| Formula | Space group | System | Theory | Remark | Result |
|---|---|---|---|---|---|
| (101)-oriented tetragonal Ti2WSi2 surface | P4/mbm | 10.6 Å film | r2SCAN | - | average nearest-neighbor distance 2.464 angstrom; slab thickness between the outermost nuclei 10.11 angstrom; minimum atomic pair distance r_min 2.347 angstrom |
| (110)-oriented cubic MgScRhZn surface | F-43m | 6.8 Å film | r2SCAN | - | average nearest-neighbor distance 2.690 angstrom; slab thickness between the outermost nuclei 4.687 angstrom; minimum atomic pair distance r_min 2.549 angstrom |
| (001)-oriented orthorhombic Gd2S3 surface | Pnma | 22.6 Å film | PBEsol | - | average nearest-neighbor distance 2.701 angstrom; slab thickness between the outermost nuclei 21.02 angstrom; minimum atomic pair distance r_min 2.576 angstrom |
| monoclinic ordered In0.25Ga0.75Se0.75S0.25 | Pm | nanosheet, 2 layers | HSE06+D3 | - | average nearest-neighbor distance 2.431 angstrom; distance between the outermost atomic planes 13.28 angstrom; mean interlayer spacing ⟨d⟩ 8.247 angstrom |
| Zr2Rh2Ag | P4/mbm | (100) surface, 3.7 Å film | r2SCAN | - | average nearest-neighbor distance 2.584 angstrom; slab thickness between the outermost nuclei 2.408 angstrom; minimum atomic pair distance r_min 2.503 angstrom |
| (001)-oriented orthorhombic VNiGe surface | Pnma | 14.0 Å film | r2SCAN | - | average nearest-neighbor distance 2.382 angstrom; slab thickness between the outermost nuclei 13.08 angstrom; minimum atomic pair distance r_min 2.281 angstrom |
| (100)-oriented tetragonal VFePtPd surface | I-4m2 | 7.5 Å film | r2SCAN | doubtful | average nearest-neighbor distance 2.560 angstrom; slab thickness between the outermost nuclei 5.844 angstrom; minimum atomic pair distance r_min 2.477 angstrom |
| monoclinic InGeS3 | C2/m | nanosheet, 2 layers | r2SCAN+D3(BJ) | - | average nearest-neighbor distance 2.311 angstrom; distance between the outermost atomic planes 18.76 angstrom; mean interlayer spacing ⟨d⟩ 10.17 angstrom |
| (11-20)-oriented hexagonal KAuCl2 surface | P6_3/mmc | 5.0 Å film | r2SCAN | - | average nearest-neighbor distance 2.466 angstrom; slab thickness between the outermost nuclei 2.747 angstrom; minimum atomic pair distance r_min 2.270 angstrom |
| (11-20)-oriented rhombohedral Pt3Cu surface | R-3m | 4.1 Å film | r2SCAN | - | average nearest-neighbor distance 2.575 angstrom; slab thickness between the outermost nuclei 2.619 angstrom; minimum atomic pair distance r_min 2.459 angstrom |
| BaCaPt | P4/nmm | (100) surface, 11.8 Å film | r2SCAN | - | average nearest-neighbor distance 3.002 angstrom; slab thickness between the outermost nuclei 10.71 angstrom; minimum atomic pair distance r_min 2.799 angstrom |
| (010)-oriented orthorhombic K2Ag2GeSe4 surface | Fddd | 10.2 Å film | HSE06 | - | average nearest-neighbor distance 2.600 angstrom; slab thickness between the outermost nuclei 9.843 angstrom; minimum atomic pair distance r_min 2.344 angstrom |
| (110)-oriented monoclinic Zr8N2O3 surface | C2/m | 11.0 Å film | r2SCAN | - | average nearest-neighbor distance 2.217 angstrom; slab thickness between the outermost nuclei 9.308 angstrom; minimum atomic pair distance r_min 2.171 angstrom |
| (100)-oriented tetragonal CaIrGa3 surface | I4mm | 8.4 Å film | r2SCAN | - | average nearest-neighbor distance 2.580 angstrom; slab thickness between the outermost nuclei 7.261 angstrom; minimum atomic pair distance r_min 2.377 angstrom |
| (100)-oriented orthorhombic ordered PbS0.75Se0.25 surface | Pmmn | 10.5 Å film | r2SCAN | - | average nearest-neighbor distance 2.865 angstrom; slab thickness between the outermost nuclei 8.544 angstrom; minimum atomic pair distance r_min 2.798 angstrom |
| (100)-oriented tetragonal Sc4ZrN4 surface | I4/m | 10.7 Å film | r2SCAN | - | average nearest-neighbor distance 2.135 angstrom; slab thickness between the outermost nuclei 9.882 angstrom; minimum atomic pair distance r_min 2.001 angstrom |